crystal & system & method & quadrupolar coupling constant χ of oxygen-17 [MHz] & net unpaired spin inside the atomic Voronoi polyhedron [electrons] \\
\hline
m-hafnium(IV) oxide & scandium–zirconium complex (ScHf–ZrHf), charge 0, spin 1/2, about C1 symmetry, nucleus: O with 2 Hf at 2.14 to 2.23 Å and 1 Sc at 2.19 Å, with the most spin & r2SCAN on HSE06 geometries & -11.7 & 0.685 \\